Simulation summary

According to LDA, trigonal Ga2CS [P3m1, No. 156] has a hole conductivity effective mass (directional harmonic mean) of 0.364 m_0, a Voigt–Reuss–Hill shear modulus of 60.89 GPa, an E_VRH of 152.0 GPa, a c11 of 232.4 GPa and a c12 of 69.25 GPa.
According to HSEsol, monoclinic MnSb2S4 (under biaxial strain of -0.75% in the (001) plane) has a net magnetization of 0.71 μ_B/atom.